amorphous HfO2 surface with an OH density of 6.7 nm⁻², reaction O-H* + Hf(NMe2)4 → O-Hf(NMe2)3* + HNMe2 (Hf(NMe2)4 = tetrakis(dimethylamido)hafnium) at a full inhibitor layer of trimethoxy(phenyl)silane (bound by SiPh(OMe)3 + H* → SiC8H11O2* + CH4O; 2.5 per nm²), less one molecule per cell,, 1.19 nm² periodic slab, gas held at 10 Pa; transition-state theory on optB88-vdW//r²SCAN+rVV10 (remark: not checked against measurements; a higher saddle may lie on the way; a surface atom is drawn up, over an unknown barrier; an unconfirmed saddle; one patch of a glass that a learned potential made; the reference layer relaxed to a lower form; with estimated vibrations); log10 of the net rate per site in s⁻¹, ignoring competing reactions (150 °C): -1.4; log10 of the net rate per site in s⁻¹, ignoring competing reactions (250 °C): -2.1; log10 of the net rate per site in s⁻¹, ignoring competing reactions (350 °C): -2.5